Computed values

m-ZrO₂, Si_Zr center, charge +1, spin 1/2, about C1 symmetry, nucleus: Zr with 7 O at 2.08 to 2.19 Å, 2.08 Å from the atom with the most spin
functional: DD-PBE0 on HSE06 geometries
e²qQ/h (⁹¹Zr): -39.2 MHz
atomic spin population (Voronoi partitioning): -0.019 electrons